DFT results

At the PBE0-D3(BJ) level, the gas-phase reaction GaH2Br → GaH2 + Br shows an interatomic distance from gallium to the bromine atom of the leaving ligand in the reactant of 2.284 Å, a Wiberg-Mayer bond order to the leaving group (total) of 1.08, an inverse compliance constant of the breaking bond of 199 N/m, a sum of Bader atomic charges over the leaving ligand in the reactant of -0.55 e and a vertical bond dissociation energy, electronic energy only of 409 kJ mol⁻¹.